DFT results

Q: What does r2SCAN on r2SCAN+rVV10 geometries give for wurtzite GaN, 180° DW, (21-30) wall plane, V_N at the wall (IDB* with kinks 2.5 u.c. apart, migration step = shift of the existing kinks, q = +3, A_wall = 87 Å² per defect) (remark: not checked against measurements; one structure has almost no gap; uncorrected for its images' field, which can attract the wall)?
A: The barrier to the wall stepping through the defect in the more favourable direction is 0.461 eV, the barrier to the wall stepping through the defect in the less favourable direction is 0.475 eV, the maximum cumulative energy rise as the domain wall passes the defect, easier direction is 1.575 eV and the Ea for domain-wall motion past the defect (overall, hard direction) is 1.760 eV.